Calculated properties

| compound | case | functional | remark | isotropic ¹⁷O hyperfine coupling a [MHz] | axial ¹⁷O hyperfine coupling b (A∥ = a + 2b) [MHz] | net spin on the atom (in its Voronoi cell) [electrons] |
|---|---|---|---|---|---|---|
| ferroelectric orthorhombic hafnium oxide | W_Hf defect, charge -3, spin 1/2, about C1 symmetry, nucleus: O with 1 W at 2.03 Å and 3 Hf at 2.04 to 2.86 Å, 2.03 Å from the atom with the most spin | PBEsol on HSE06 geometries | the electron may be partly the host's own | 1.62 | -7.01 | 0.062 |